Calculated properties

## 2H-tungsten diselenide, defect pair of a Nb-on-W substitution and a N-on-Se substitution, 2H polytype, at the measured lattice, charge 0, Cs symmetry, local vibrational mode: the 3rd highest of 3
r²SCAN results
harmonic ¹⁴N → ¹⁵N isotope shift for the defect N atom: -18.3 cm-1

## beta-silicon nitride [P6$_3$/m, No. 176], defect pair of Si on the N site and a Ge-on-Si substitution, charge +3, Cs symmetry, local vibrational mode: the 4th highest of 4, mostly of atoms other than the defect's Si, in a phonon gap
r²SCAN results
remark: its lab check passed, but had no case like this; may lie within the host's longitudinal optical band
²⁸Si→³⁰Si isotope shift of the harmonic frequency for the defect's Si atom: -0.8 cm-1

## orthorhombic hafnium oxide [Pca2$_1$, No. 29], defect pair of H at an interstitial site and H at an interstitial site, charge 0, C1 symmetry, local vibrational mode: the highest of 4, mainly a stretch of H-H
r²SCAN results
isotope shift of the harmonic frequency on replacing both H atoms of the defect with D: -1228.7 cm-1
H/D wavenumber ratio in the harmonic approximation on deuteration of both of the defect's hydrogen atoms: 1.414

## wurtzite gallium nitride, defect pair of a N interstitial and a Ge-on-Ga substitution, charge 0, Cs symmetry, local vibrational mode: the highest of 5, mainly a stretch of N-N
r²SCAN results
harmonic ¹⁴N → ¹⁵N isotope shift for the defect N atom: -15.5 cm-1
harmonic mode shift Δν on ¹⁵N labelling of one ¹⁴N site 1.43 Å away from the defect N: -20.7 cm-1

## bixbyite indium oxide [Ia$\bar{3}$, No. 206], N at an interstitial site, charge +3, C2 symmetry, local vibrational mode: the 2nd highest of 3, an asymmetric O-N-O stretch
r²SCAN results
remark: its lab check passed, but had no case like this
harmonic ¹⁴N → ¹⁵N isotope shift for the defect N atom: -25.4 cm-1

## diamond-cubic germanium, defect pair of H at an interstitial site and substitutional Si, at the measured lattice, charge -1, C3v symmetry, local vibrational mode: the 3rd highest of 3, 2-fold degenerate
r²SCAN results
remark: the cell may be too small
²⁸Si→³⁰Si isotope shift of the harmonic frequency for the defect's Si atom: -11.1 cm-1

## monoclinic gallium oxide, O interstitial, charge +1, at a 3-fold site of O, C1 symmetry, local vibrational mode: the only one, mainly a stretch of O-O
r²SCAN results
remark: its lab check passed, but had no case like this
harmonic wavenumber shift Δν on substituting ¹⁸O for ¹⁶O at the defect's oxygen site: -32.5 cm-1
isotopic shift in harmonic frequency on substituting ¹⁸O for ¹⁶O at a site 1.33 Å from the defect's O: -31.9 cm-1

## α-quartz silica [P3$_2$21, No. 154], defect pair of H at an interstitial site and an O-site vacancy, charge -1, C1 symmetry, local vibrational mode: the highest of 2, mainly a stretch of Si-H
r²SCAN results
harmonic frequency shift on replacing the defect's hydrogen with deuterium: -557.3 cm-1
H/D wavenumber ratio in the harmonic approximation on deuteration of the defect: 1.392
²⁸Si→³⁰Si isotope shift of the harmonic frequency for one Si atom 1.53 Å from the defect's H: -1.5 cm-1

## diamond cubic Si [Fd-3m], Bi on Si's site next to interstitial C, charge +1, Cs symmetry, local vibrational mode: the highest of 3
r²SCAN results
change in harmonic wavenumber when the defect's carbon-12 atom is replaced by carbon-13: -31.8 cm-1

## HfZrO4 [Pc], Si on Hf's site next to interstitial H, polar orthorhombic phase, Hf and Zr in alternate (001) planes, charge -1, C1 symmetry, local vibrational mode: the 6th highest of 6, mainly a stretch of O-Si
r²SCAN results
remark: its lab check passed, but had no case like this
²⁸Si→³⁰Si isotope shift of the harmonic frequency for the defect's Si atom: -8.9 cm-1
harmonic wavenumber shift Δν for ¹⁸O-for-¹⁶O substitution at one oxygen atom 1.66 Å from the defect's silicon: -25.4 cm-1

## diamond (carbon), defect pair of a C interstitial and a C interstitial, charge +1, C2h symmetry, local vibrational mode: the 4th highest of 5 found about its light atoms
r²SCAN results
remark: the defect has a further local mode, which wasn't calculated
harmonic vibrational frequency shift on substituting ¹³C for both ¹²C atoms of the defect: -10.7 cm-1

## zinc blende Si$_{0.5}$Ge$_{0.5}$, B at an interstitial site, an ordered alloy, charge +1, C3v symmetry, local vibrational mode: the 2nd highest of 3 found about its light atoms, mostly of atoms other than the defect's B, in a phonon gap
r²SCAN results
remark: its lab check passed, but had no case like this; the structure may be metastable in r2SCAN; further local modes may be missing
¹¹B→¹⁰B isotope shift of the harmonic frequency for the defect's B atom: 0.7 cm-1
²⁸Si→³⁰Si isotope shift of the harmonic frequency for one Si atom 2.02 Å from the defect's B: -5.0 cm-1